Computed values

At the RPBE level, interstitial C at the asymmetric 53° grain boundary (12 -10 -2 3)/(-4 -6 10 13) in hcp Ru (MLIP stability rank 3/123 (rank 1 most stable), solute coverage 0.77 atoms/nm²) (remark: not checked against measurements) shows a solute energy relative to that at its most favourable site in bulk Ru (negative values indicate a segregation tendency) of -1.18 eV.